Calculations on HF adsorbed on Si-terminated NiSi2(111) with optB88-vdW//rev-vdW-DF2 (remark: the same calculation in rev-vdW-DF2 missed its lab check on binding energies) yield a harmonic Gibbs free energy of adsorption at 10 Pa and 200 °C of 0.71 eV, a harmonic Gibbs free energy of adsorption at 10 Pa and 300 °C of 0.89 eV and a harmonic Gibbs free energy of adsorption at 10 Pa and 400 °C of 1.07 eV.
With r2SCAN+rVV10//rev-vdW-DF2, we obtain for WF6(ads) on Si-terminated WSi2(112), tetragonal phase (remark: the same calculation in rev-vdW-DF2 missed its lab check on binding energies) a harmonic Gibbs free energy of adsorption at 10 Pa and 200 °C of -0.30 eV, a harmonic Gibbs free energy of adsorption at 10 Pa and 300 °C of -0.08 eV and a harmonic Gibbs free energy of adsorption at 10 Pa and 400 °C of 0.15 eV.
Calculations on the MoOBr3/Mo(111) adsorption system with r2SCAN+rVV10//rev-vdW-DF2 (remark: the same calculation in rev-vdW-DF2 missed its lab check on binding energies; some starts fell apart, so it may be short-lived) yield a harmonic Gibbs free energy of adsorption at 10 Pa and 200 °C of -4.61 eV, a harmonic Gibbs free energy of adsorption at 10 Pa and 300 °C of -4.31 eV and a harmonic Gibbs free energy of adsorption at 10 Pa and 400 °C of -4.01 eV.
Calculations on PH3 adsorbed on Mo/Si-terminated tetragonal MoSi2(110) with r2SCAN+rVV10//rev-vdW-DF2 (remark: the same calculation in rev-vdW-DF2 missed its lab check on binding energies) yield a harmonic Gibbs free energy of adsorption at 10 Pa and 200 °C of -0.47 eV, a harmonic Gibbs free energy of adsorption at 10 Pa and 300 °C of -0.24 eV and a harmonic Gibbs free energy of adsorption at 10 Pa and 400 °C of -0.02 eV.
With r2SCAN+rVV10//rev-vdW-DF2, we obtain for AlH2(EtCp) adsorbed on Al/Ir-terminated IrAl(110) (remark: the same calculation in rev-vdW-DF2 missed its lab check on binding energies; a bond is so stretched that an adsorbate may be little more than its pieces; a pose with a barely broken bond is lower; some starts fell apart, so it may be short-lived) a harmonic Gibbs free energy of adsorption at 10 Pa and 200 °C of -2.44 eV, a harmonic Gibbs free energy of adsorption at 10 Pa and 300 °C of -2.15 eV and a harmonic Gibbs free energy of adsorption at 10 Pa and 400 °C of -1.87 eV.
With rev-vdW-DF2, we obtain for Al(N(CH3)2)2(EtCp) adsorbed on Al/Co-terminated CoAl(110) (remark: this method missed its lab check on binding energies) a harmonic Gibbs free energy of adsorption at 10 Pa and 200 °C of -1.71 eV, a harmonic Gibbs free energy of adsorption at 10 Pa and 300 °C of -1.36 eV and a harmonic Gibbs free energy of adsorption at 10 Pa and 400 °C of -1.00 eV.
Calculations on Mo/N-terminated β-Mo2N(001) with adsorbed MoO2Br2 with r2SCAN+rVV10//rev-vdW-DF2 (remark: the same calculation in rev-vdW-DF2 missed its lab check on binding energies) yield a harmonic Gibbs free energy of adsorption at 10 Pa and 200 °C of -4.63 eV, a harmonic Gibbs free energy of adsorption at 10 Pa and 300 °C of -4.33 eV and a harmonic Gibbs free energy of adsorption at 10 Pa and 400 °C of -4.03 eV.
Calculations on C2H6 on the Al/Rh-terminated (110) surface of RhAl with r2SCAN+rVV10//rev-vdW-DF2 (remark: the same calculation in rev-vdW-DF2 missed its lab check on binding energies) yield a harmonic Gibbs free energy of adsorption at 10 Pa and 200 °C of 0.66 eV, a harmonic Gibbs free energy of adsorption at 10 Pa and 300 °C of 0.85 eV and a harmonic Gibbs free energy of adsorption at 10 Pa and 400 °C of 1.04 eV.
With RPBE//rev-vdW-DF2, we obtain for N2 adsorbed on Ni-terminated δ-Ni2Si(100) (axes b < a < c) (remark: the same calculation in rev-vdW-DF2 missed its lab check on binding energies) a harmonic Gibbs free energy of adsorption at 10 Pa and 200 °C of 0.52 eV, a harmonic Gibbs free energy of adsorption at 10 Pa and 300 °C of 0.74 eV and a harmonic Gibbs free energy of adsorption at 10 Pa and 400 °C of 0.95 eV.
With optB88-vdW//rev-vdW-DF2, we obtain for SiHCl3 on Si-terminated CoSi2(111) (remark: the same calculation in rev-vdW-DF2 missed its lab check on binding energies) a harmonic Gibbs free energy of adsorption at 10 Pa and 200 °C of 0.69 eV, a harmonic Gibbs free energy of adsorption at 10 Pa and 300 °C of 0.92 eV and a harmonic Gibbs free energy of adsorption at 10 Pa and 400 °C of 1.15 eV.
With RPBE//rev-vdW-DF2, we obtain for AlH(CH3)2 on Al-terminated Al3Ti(110) (remark: the same calculation in rev-vdW-DF2 missed its lab check on binding energies; some starts fell apart, so it may be short-lived) a harmonic Gibbs free energy of adsorption at 10 Pa and 200 °C of 0.56 eV, a harmonic Gibbs free energy of adsorption at 10 Pa and 300 °C of 0.83 eV and a harmonic Gibbs free energy of adsorption at 10 Pa and 400 °C of 1.10 eV.
Calculations on the c-C5H6 adsorbate on the (211) facet of Rh with RPBE//rev-vdW-DF2 (remark: the same calculation in rev-vdW-DF2 missed its lab check on binding energies) yield a harmonic Gibbs free energy of adsorption at 10 Pa and 200 °C of -0.16 eV, a harmonic Gibbs free energy of adsorption at 10 Pa and 300 °C of 0.12 eV and a harmonic Gibbs free energy of adsorption at 10 Pa and 400 °C of 0.39 eV.
Calculations on MoF4 on Si-terminated Mo5Si3(110) with r2SCAN+rVV10//rev-vdW-DF2 (remark: the same calculation in rev-vdW-DF2 missed its lab check on binding energies) yield a harmonic Gibbs free energy of adsorption at 10 Pa and 200 °C of -1.00 eV, a harmonic Gibbs free energy of adsorption at 10 Pa and 300 °C of -0.70 eV and a harmonic Gibbs free energy of adsorption at 10 Pa and 400 °C of -0.40 eV.
Calculations on adsorbed cyclic CH(SiI3)CHCHCHCH on the NiSi(111) surface exposing both Ni and Si with rev-vdW-DF2 (remark: this method missed its lab check on binding energies) yield a harmonic Gibbs free energy of adsorption at 10 Pa and 200 °C of -0.50 eV, a harmonic Gibbs free energy of adsorption at 10 Pa and 300 °C of -0.16 eV and a harmonic Gibbs free energy of adsorption at 10 Pa and 400 °C of 0.17 eV.
With optB88-vdW//rev-vdW-DF2, we obtain for SiBrI3 on Si-terminated Mo3Si(110) (remark: the same calculation in rev-vdW-DF2 missed its lab check on binding energies) a harmonic Gibbs free energy of adsorption at 10 Pa and 200 °C of -1.11 eV, a harmonic Gibbs free energy of adsorption at 10 Pa and 300 °C of -0.83 eV and a harmonic Gibbs free energy of adsorption at 10 Pa and 400 °C of -0.56 eV.
Calculations on CH3CH(CH3)NCCHNC(CH3)CH3 adsorbed on Co/Si-terminated CoSi(100) with optB88-vdW//rev-vdW-DF2 (remark: the same calculation in rev-vdW-DF2 missed its lab check on binding energies) yield a harmonic Gibbs free energy of adsorption at 10 Pa and 200 °C of -1.82 eV, a harmonic Gibbs free energy of adsorption at 10 Pa and 300 °C of -1.46 eV and a harmonic Gibbs free energy of adsorption at 10 Pa and 400 °C of -1.11 eV.
Calculations on surface-bound CO on silicon-terminated C54-TiSi2(111) with optB88-vdW//rev-vdW-DF2 (remark: the same calculation in rev-vdW-DF2 missed its lab check on binding energies) yield a harmonic Gibbs free energy of adsorption at 10 Pa and 200 °C of -0.13 eV, a harmonic Gibbs free energy of adsorption at 10 Pa and 300 °C of 0.10 eV and a harmonic Gibbs free energy of adsorption at 10 Pa and 400 °C of 0.33 eV.
With RPBE//rev-vdW-DF2, we obtain for the SiO/Ru(10-15) adsorption system (remark: the same calculation in rev-vdW-DF2 missed its lab check on binding energies) a harmonic Gibbs free energy of adsorption at 10 Pa and 200 °C of -2.25 eV, a harmonic Gibbs free energy of adsorption at 10 Pa and 300 °C of -2.00 eV and a harmonic Gibbs free energy of adsorption at 10 Pa and 400 °C of -1.75 eV.
With rev-vdW-DF2, we obtain for CH3Cl adsorbed on Ru/Si-terminated CsCl-type RuSi(110) (remark: this method missed its lab check on binding energies) a harmonic Gibbs free energy of adsorption at 10 Pa and 200 °C of 0.62 eV, a harmonic Gibbs free energy of adsorption at 10 Pa and 300 °C of 0.83 eV and a harmonic Gibbs free energy of adsorption at 10 Pa and 400 °C of 1.05 eV.
Calculations on TaCp(CO)4 adsorbed on Al-terminated Al3Ta(110) with rev-vdW-DF2 (remark: this method missed its lab check on binding energies) yield a harmonic Gibbs free energy of adsorption at 10 Pa and 200 °C of 0.57 eV, a harmonic Gibbs free energy of adsorption at 10 Pa and 300 °C of 0.87 eV and a harmonic Gibbs free energy of adsorption at 10 Pa and 400 °C of 1.17 eV.
Calculations on CH3C(O)CHCCH2* on Si-terminated IrSi(011) (setting with b < a < c) with optB88-vdW//rev-vdW-DF2 (remark: the same calculation in rev-vdW-DF2 missed its lab check on binding energies) yield a harmonic Gibbs free energy of adsorption at 10 Pa and 200 °C of -1.27 eV, a harmonic Gibbs free energy of adsorption at 10 Pa and 300 °C of -0.94 eV and a harmonic Gibbs free energy of adsorption at 10 Pa and 400 °C of -0.62 eV.
Calculations on the CH3I/Co(0001) adsorption system with optB88-vdW//rev-vdW-DF2 (remark: the same calculation in rev-vdW-DF2 missed its lab check on binding energies) yield a harmonic Gibbs free energy of adsorption at 10 Pa and 200 °C of 0.16 eV, a harmonic Gibbs free energy of adsorption at 10 Pa and 300 °C of 0.38 eV and a harmonic Gibbs free energy of adsorption at 10 Pa and 400 °C of 0.59 eV.
With r2SCAN+rVV10//rev-vdW-DF2, we obtain for Al(N(CH3)2)2(Me-amd) adsorbed on Al-terminated θ-CuAl2(001) (Me-amd: N,N'-dimethylacetamidinate) (remark: the same calculation in rev-vdW-DF2 missed its lab check on binding energies) a harmonic Gibbs free energy of adsorption at 10 Pa and 200 °C of -0.91 eV, a harmonic Gibbs free energy of adsorption at 10 Pa and 300 °C of -0.50 eV and a harmonic Gibbs free energy of adsorption at 10 Pa and 400 °C of -0.10 eV.
With rev-vdW-DF2, we obtain for WOBr3 adsorbed on W(110) (remark: this method missed its lab check on binding energies; a bond is so stretched that an adsorbate may be little more than its pieces; some starts fell apart, so it may be short-lived) a harmonic Gibbs free energy of adsorption at 10 Pa and 200 °C of -3.79 eV, a harmonic Gibbs free energy of adsorption at 10 Pa and 300 °C of -3.48 eV and a harmonic Gibbs free energy of adsorption at 10 Pa and 400 °C of -3.17 eV.